Q: What does HSE06 on r2SCAN geometries give for a Zn atom (bonded to 4 O; 3.75 Å from the defect) at an O vacancy holding one H (charge -1; as H on metal; the missing O was bonded to 2 In and 1 Ga; nearest metals Ga at 1.8 Å, In at 2.2 Å, In at 2.5 Å, Ga at 3.2 Å and In at 3.5 Å) in amorphous InGaZnO4 with a low mass density of 5.24 g cm⁻³ (remark: such values missed their lab check; a learned potential made the glass; metals trap two of the electrons, and in HSE06 such forms are almost never as stable as charge +1; includes a lasting rearrangement of the glass)?
A: The ⁶⁷Zn C_Q is 26.5 MHz.